Computed values

Calculations on C$_{24}$H$_{16}$F$_4$I$_2$N$_2$ in P$\bar{1}$ with r2SCAN+D3(BJ) (remark: doubtful: the k-points may have missed a band edge, or a crossing of bands) yield an effective mass of electrons of 6.92 mₑ.
With PBEsol, we obtain for KLaHf$_2$O$_6$ in Amm2 a lattice parameter along the a axis of 8.221 Å, a cell parameter along the b axis of 5.746 Å, a c lattice constant of 5.772 Å, a ρ of 7.686 g/cc, a mean nearest-neighbor separation of 2.177 Å and a d$_{min}$(K–first shell) of 2.856 Å.